First-principles data

Formula  Symmetry  System  Theory  Heat of formation [eV atom⁻¹]  observed
Cs<sub>6</sub>PtBi  Fm-3m, cubic  -  r2SCAN meta-GGA  -0.15  -
rodolicoite (ferric phosphate)  -  -  r2SCAN+U  -2.18  formation enthalpy = -1267 kJ/mol, or -2.189 eV/atom (α, 298 K)
LaTeCl  P4/nmm, tetragonal  -  r2SCAN+rVV10  -2.36  -
AgNbSe2  P6_3mc  -  r2SCAN meta-GGA  -0.66  -
KOH·2H<sub>2</sub>O  Amm2, orthorhombic  -  r2SCAN+rVV10  -1.22  KOH(H2O)2 (phase not stated): formation enthalpy = -251.2 kcal/mol (298.15 K)
TiMn<sub>2</sub>B<sub>4</sub>  Immm, orthorhombic  -  r2SCAN meta-GGA  -0.71  -
Bi<sub>2</sub>Mn<sub>2</sub>Se<sub>5</sub>  P-3m1, trigonal  -  r2SCAN meta-GGA  -0.64  -
Pb2ScSbO6  Fm-3m  -  r2SCAN meta-GGA  -2.04  -
magnesium nickel hydride  C2/m, monoclinic  -  r2SCAN meta-GGA  -0.28  -
CNCl  Pmmn  -  revPBE+D3  0.32  -
Li4GeO3(O2)  Pm  -  r2SCAN meta-GGA  -1.82  -
Tl<sub>4</sub>Au<sub>5</sub>Te<sub>4</sub>  C2/m, monoclinic  -  DFT (PBEsol)  -0.12  -
NaBiO<sub>2</sub>  Pm, monoclinic  -  HSE06+D3  -1.33  -
U9C3P2S4  P31m  -  r2SCAN meta-GGA  -1.15  -
TlCuTe  P4/nmm, tetragonal  -  r2SCAN+rVV10  -0.15  -
Hf<sub>2</sub>SnS<sub>6</sub>  P-3m1, trigonal  ISPIN = 1  DFT (PBE)  -1.18  -